Simulation summary

4-layer stack of InSe in AbbA BccB AbbA BaaB stacking, stacking written from the bottom layer up, anion sites capitalized | r²SCAN+rVV10 | van der Waals gap between the facing atomic planes of layers 1 and 2 from the bottom: 3.122 Å | van der Waals gap between the facing atomic planes of layers 2 and 3 from the bottom: 3.114 Å | van der Waals gap between the facing atomic planes of layers 3 and 4 from the bottom: 3.166 Å
a 6-layer stack of WS2 in AbA BcB CaC AbA BcB CaC stacking, sites lettered from the bottom, anions in capitals | DFT-LDA (remark: not checked against measurements) | van der Waals gap between the facing atomic planes of layers 1 and 2 from the bottom: 2.934 Å | van der Waals gap between the facing atomic planes of layers 2 and 3 from the bottom: 2.940 Å | van der Waals gap between the facing atomic planes of layers 3 and 4 from the bottom: 2.942 Å | van der Waals gap between the facing atomic planes of layers 4 and 5 from the bottom: 2.940 Å | van der Waals gap between the facing atomic planes of layers 5 and 6 from the bottom: 2.934 Å